DFT results

Q: What does rev-vdW-DF2 give for Ir(CH2CHCH2)(CO)3* dissociation to Ir(CH2CHCH)(CO)3* + H* at the (111) surface of iridium (remark: the barrier may be far too high, as the path may not begin at the reactant's lowest pose; it probably has a faster way to split)?
A: The length of the breaking C-H bond in the transition state is 1.47 Å, the abs(ν_imag) at the TS, rigid slab is 743 1/cm, the q_ads(TS), net Bader charge is -0.39 e and the E_ZPE(TS) − E_ZPE(IS) is -0.18 eV.

Task: estimate the rev-vdW-DF2 result for the reaction Ru(Me-amd)2(CO)2* → Ru(CH3NC(CH3)NCH2)(Me-amd)(CO)2* + H* on Al-terminated RuAl(100) precovered with 14.9 Al per nm² (1.61 nm² cell, Me-amd: N,N'-dimethylacetamidinate) (remark: the surface itself rearranges; the layer is metastable).
Answer: length of the breaking C-H bond in the transition state 1.94 Å, abs(ν_imag) at the TS, rigid slab 561 1/cm, q_ads(TS), net Bader charge -4.23 e and E_ZPE(TS) − E_ZPE(IS) -0.24 eV

Q: What does rev-vdW-DF2 give for the reaction Rh(CH2CHCHCH2)(Cp)* → Rh(CH2CHCCH2)(Cp)* + H* on Rh(211) precovered with 1.7 (Cp) per nm² (surface cell area 1.78 nm²) (remark: the layer rearranges into a higher form than its reference, and a lower one may exist; the search may have missed a lower arrangement of the layer)?
A: The length of the breaking C-H bond in the transition state is 1.54 Å, the abs(ν_imag) at the TS, rigid slab is 622 1/cm, the q_ads(TS), net Bader charge is -0.49 e and the E_ZPE(TS) − E_ZPE(IS) is -0.16 eV.

Q: What does rev-vdW-DF2 give for *HCHO → *HCO + *H on CH2CHCH2*-precovered Ru(0001), 2.9 CH2CHCH2* nm⁻² (surface cell area 1.02 nm²)?
A: The length of the breaking C-H bond in the transition state is 1.61 Å, the abs(ν_imag) at the TS, rigid slab is 632 1/cm, the q_ads(TS), net Bader charge is -0.70 e and the E_ZPE(TS) − E_ZPE(IS) is -0.09 eV.

Q: What does rev-vdW-DF2 give for the reaction Cu(Me-amd)* → Cu(CH3NC(CH3)NCH2)* + H* on Al-terminated θ-CuAl2(001) precovered with 16.4 H per nm² (1.46 nm² cell, Me-amd: N,N'-dimethylacetamidinate) (remark: the barrier may be too high, as the path starts above the reactants' lowest state; the surface itself rearranges; the layer rearranges into a higher form than its reference, and a lower one may exist; the search may have missed a lower arrangement of the layer; may include a further rebuilding of the surface)?
A: The length of the breaking C-H bond in the transition state is 1.58 Å, the abs(ν_imag) at the TS, rigid slab is 726 1/cm, the q_ads(TS), net Bader charge is -2.82 e and the E_ZPE(TS) − E_ZPE(IS) is -0.20 eV.

Q: What does rev-vdW-DF2 give for the reaction Pt(CH2CHCH2)* → Pt(CH2CCH2)* + H* on Pt(111)?
A: The length of the breaking C-H bond in the transition state is 1.51 Å, the abs(ν_imag) at the TS, rigid slab is 688 1/cm, the q_ads(TS), net Bader charge is 0.15 e and the E_ZPE(TS) − E_ZPE(IS) is -0.17 eV.

Task: estimate the rev-vdW-DF2 result for *CH3NHCH2 → *CH3NHCH + *H on the Co/Si-terminated CoSi2(110) facet (remark: the barrier may be too low, as DFT didn't follow the whole path).
Answer: length of the breaking C-H bond in the transition state 1.68 Å, abs(ν_imag) at the TS, rigid slab 766 1/cm, q_ads(TS), net Bader charge -1.06 e and E_ZPE(TS) − E_ZPE(IS) -0.18 eV

Task: estimate the rev-vdW-DF2 result for Mo(N(CH3)2)4* → Mo(CH3NCH2)(N(CH3)2)3* + H* on O-precovered Mo(321) (10.8 O/nm²) (surface cell area 1.67 nm²) (remark: the layer rearranges into a higher form than its reference, and a lower one may exist).
Answer: length of the breaking C-H bond in the transition state 1.49 Å, abs(ν_imag) at the TS, rigid slab 947 1/cm, q_ads(TS), net Bader charge -0.11 e and E_ZPE(TS) − E_ZPE(IS) -0.17 eV

Q: What does rev-vdW-DF2 give for CH4* dissociation to CH3* and H* on Mo/Si-terminated t-MoSi2(110)?
A: The length of the breaking C-H bond in the transition state is 1.67 Å, the abs(ν_imag) at the TS, rigid slab is 771 1/cm, the q_ads(TS), net Bader charge is -0.48 e and the E_ZPE(TS) − E_ZPE(IS) is -0.12 eV.

Q: What does rev-vdW-DF2 give for the reaction Rh(CH2CHCH2)(CO)2* → Rh(CH2CHCH)(CO)2* + H* on Si-terminated MnP-type RhSi(011) (axes b < a < c) precovered with 3.8 CH2CHCH2 per nm² (surface cell area 1.58 nm²) (remark: the layer has a lower arrangement that the search missed; the barrier may be far too high, as the path may not begin at the reactant's lowest pose; the barrier may be too low, as DFT didn't follow the whole path)?
A: The length of the breaking C-H bond in the transition state is 1.77 Å, the abs(ν_imag) at the TS, rigid slab is 725 1/cm, the q_ads(TS), net Bader charge is -1.43 e and the E_ZPE(TS) − E_ZPE(IS) is -0.19 eV.

Q: What does rev-vdW-DF2 give for the reaction TiCp2* → Ti(cyclo[CCHCHCHCH])(Cp)* + H* on Si/Ti-terminated Ti5Si3(0001) (remark: the program warned about an electronic state)?
A: The length of the breaking C-H bond in the transition state is 1.48 Å, the abs(ν_imag) at the TS, rigid slab is 1116 1/cm, the q_ads(TS), net Bader charge is -1.08 e and the E_ZPE(TS) − E_ZPE(IS) is -0.02 eV.

Task: estimate the rev-vdW-DF2 result for the surface reaction Zr(C2H5)Br3* → Zr(C2H4)Br3* + H* on aluminum-terminated D023-ZrAl3(110) (remark: the barrier may be too low, as DFT didn't follow the whole path).
Answer: length of the breaking C-H bond in the transition state 1.57 Å, abs(ν_imag) at the TS, rigid slab 601 1/cm, q_ads(TS), net Bader charge -1.22 e and E_ZPE(TS) − E_ZPE(IS) -0.12 eV

Task: estimate the rev-vdW-DF2 result for CHCCC* dissociation into CCCC* + H* on ScSi(010) (Sc/Si termination, c < a < b setting).
Answer: length of the breaking C-H bond in the transition state 1.68 Å, abs(ν_imag) at the TS, rigid slab 878 1/cm, q_ads(TS), net Bader charge -3.39 e and E_ZPE(TS) − E_ZPE(IS) -0.16 eV

Q: What does rev-vdW-DF2 give for the reaction Ni(dmap)2* → Ni(CH3N(CH3)CH2C(CH3)O)(dmap)* + H* on Al/Ni-terminated NiAl(110) precovered with 21.9 Ni per nm² (1.64 nm² cell, dmap: 1-dimethylamino-2-propoxide)?
A: The length of the breaking C-H bond in the transition state is 1.56 Å, the abs(ν_imag) at the TS, rigid slab is 822 1/cm, the q_ads(TS), net Bader charge is -0.20 e and the E_ZPE(TS) − E_ZPE(IS) is -0.19 eV.

Task: estimate the rev-vdW-DF2 result for the reaction CH3C(CH2)NC(CH2)NC(CH2)CH3* → CH3C(CH)NC(CH2)NC(CH2)CH3* + H* on Al/Cu-terminated η2-CuAl(001) (axes b < c < a).
Answer: length of the breaking C-H bond in the transition state 1.44 Å, abs(ν_imag) at the TS, rigid slab 895 1/cm, q_ads(TS), net Bader charge -2.57 e and E_ZPE(TS) − E_ZPE(IS) -0.22 eV

Task: estimate the rev-vdW-DF2 result for CCHCHCHC* dissociation to CCHCHCC* and H* on the Al/Ir-terminated IrAl(110) surface at a preadsorbed Al coverage of 15.6 nm⁻² (surface cell area 1.02 nm²) (remark: the surface itself rearranges).
Answer: length of the breaking C-H bond in the transition state 1.59 Å, abs(ν_imag) at the TS, rigid slab 1023 1/cm and E_ZPE(TS) − E_ZPE(IS) -0.21 eV